Simulation summary

* amorphous SiO2 surface model (OH coverage = 4.1 nm⁻²), band of the bend of OH bonded to Si (mixed with the Si-O stretch of OH bonded to Si; the lower in wavenumber of 2 such; one mode per cell) at the reacting site before the step O-H* + O-Hf(C5H5)(NMe2)2* → (O)2Hf(C5H5)(NMe2)* + HNMe2 (earlier: HfCp(NMe2)3 binds at O-H and loses NMe2 as HNMe2), 1.5 nm² per periodic cell: PBEsol (remark: not checked against measurements; one small patch, and a learned potential made the glass) I_IR per cell (E ⊥ surface) 12 km/mol